We ran hybrid DFT (HSE06) on TaNbVSi6 in P2 and found that its volume is 13.8 Å3/atom.